Compound	Symmetry	Method	Remark	Mixing enthalpy with respect to F-43m AlAs and F-43m GaAs [meV per atom]
Al3GaAs4	P-43m	DFT (r2SCAN)	-	2.564
luzonite-type AlGa3As4	-	DFT-PBEsol	doubtful: it includes the strain energy of another functional's geometry	3.125
CuAu-ordered AlGaAs2	P-4m2	HSEsol	doubtful: it includes the strain energy of another functional's geometry	3.078